Compound; Space group; Functional; Result
HfCoGe; P4/nmm; BEEF-vdW; density of states within about 0.2 eV of the Fermi level 0.814 states/eV per atom
CuRbTe; P6̄m2; r2SCAN; volume 31.0 Å³/atom